We ran r2SCAN on HSE06 geometries on Au on Si's site in 3C-SiC in F-43m (3C polytype, charge +1, spin 1, about C1 symmetry, nucleus: Si with 4 C at 1.87 to 1.88 Å, 1.87 Å from the atom with the most spin) (remark: the ground state is unsure; the isotropic part lacks core polarization) and found that its isotropic ²⁹Si hyperfine coupling a is 10.0 MHz and its axial ²⁹Si hyperfine coupling b (A∥ = a + 2b) is 0.21 MHz.
When the B_Si–Ge_Si pair in β-silicon nitride in No. 176 (charge 0, spin 1/2, about Cs symmetry, nucleus: Si with 4 N at 1.73 to 1.76 Å, 3.22 Å from the atom with the most spin, mean of 2 alike) is calculated with HSE06 (remark: the isotropic part lacks core polarization), the isotropic ²⁹Si hyperfine coupling a is 4.48 MHz and the axial ²⁹Si hyperfine coupling b (A∥ = a + 2b) is -0.56 MHz.
We ran PBEsol on HSE06 geometries on the Au_Si–Sn_Si pair in Si (silicon) (charge +1, spin 1, about C3v symmetry, nucleus: Si with 4 Si at 2.34 to 2.36 Å, 3.91 Å from the atom with the most spin, mean of 6 alike) (remark: the ground state is unsure; the isotropic part lacks core polarization) and found that its isotropic ²⁹Si hyperfine coupling a is -3.61 MHz and its axial ²⁹Si hyperfine coupling b (A∥ = a + 2b) is -1.82 MHz.
When the point defect Re_Si in zinc-blende Si₀.₅Ge₀.₅ (an ordered alloy, charge +1, spin 1, about Td symmetry, nucleus: Si with 4 Ge at 2.40 to 2.41 Å, 3.96 Å from the atom with the most spin, mean of 12 alike) is calculated with DD-PBE0 on HSE06 geometries (remark: the isotropic part lacks core polarization), the isotropic ²⁹Si hyperfine coupling a is -13.6 MHz and the axial ²⁹Si hyperfine coupling b (A∥ = a + 2b) is -1.63 MHz.
We ran DD-PBE0 on HSE06 geometries on the La_Zr–Hᵢ pair in zircon (ZrSiO₄) (charge +2, spin 1, about C1 symmetry, nucleus: Si with 4 O at 1.60 to 1.64 Å, 1.64 Å from the atom with the most spin) (remark: the defect's images may have set the spin's place; the isotropic part lacks core polarization) and found that its isotropic ²⁹Si hyperfine coupling a is 14.7 MHz and its axial ²⁹Si hyperfine coupling b (A∥ = a + 2b) is -0.32 MHz.
When F on O's site next to N on O's site in Si2N2O in Cmc21 (charge +1, spin 1/2, about Cs symmetry, nucleus: Si with 4 N at 1.70 to 1.74 Å, 1.7 Å from the atom with the most spin, mean of 2 alike) is calculated with PBEsol on HSE06 geometries (remark: the isotropic part lacks core polarization), the isotropic ²⁹Si hyperfine coupling a is 26.1 MHz and the axial ²⁹Si hyperfine coupling b (A∥ = a + 2b) is -1.02 MHz.
When the Ga_Si–Ge_Si pair in quartz (silica) in No. 154 (charge 0, spin 1/2, about C1 symmetry, nucleus: Si with 4 O at 1.60 to 1.62 Å, 3.97 Å from the atom with the most spin) is calculated with DD-PBE0 on HSE06 geometries (remark: HSE06, which gave the structure, may spread the hole too far; the isotropic part lacks core polarization), the isotropic ²⁹Si hyperfine coupling a is 0.69 MHz and the axial ²⁹Si hyperfine coupling b (A∥ = a + 2b) is -0.31 MHz.
When the Si_Al–Si_Al pair in θ-alumina in No. 12 (charge -1, spin 1/2, on the Al site with 4 O at a mean 1.77 Å and the Al site with 6 O at a mean 1.93 Å, about Cs symmetry, nucleus: Si with 3 O at 1.62 to 1.66 Å and 1 Si at 2.23 Å, part of the defect, 2.23 Å from the atom with the most spin) is calculated with DD-PBE0 on HSE06 geometries (remark: this charge is never the stable one; the isotropic part lacks core polarization), the isotropic ²⁹Si hyperfine coupling a is -184 MHz and the axial ²⁹Si hyperfine coupling b (A∥ = a + 2b) is -8.20 MHz.
We ran DD-PBE0 on HSE06 geometries on the point defect Fe_Hf in zircon-type hafnium silicate (charge -2, spin 2, about D2d symmetry, nucleus: Si with 4 O at 1.60 to 1.64 Å, 3.6 Å from the atom with the most spin, mean of 4 alike) (remark: the isotropic part lacks core polarization) and found that its isotropic ²⁹Si hyperfine coupling a is -2.47 MHz and its axial ²⁹Si hyperfine coupling b (A∥ = a + 2b) is -0.45 MHz.
When the Si_Ga–Te_P pair in GaP (gallium phosphide) (charge +1, spin 1/2, about C3v symmetry, nucleus: Si with 3 P at 2.24 Å and 1 Te at 2.87 Å, part of the defect and with the most spin) is calculated with PBEsol on HSE06 geometries (remark: this charge is never the stable one; the isotropic part lacks core polarization), the isotropic ²⁹Si hyperfine coupling a is -217 MHz and the axial ²⁹Si hyperfine coupling b (A∥ = a + 2b) is -36.9 MHz.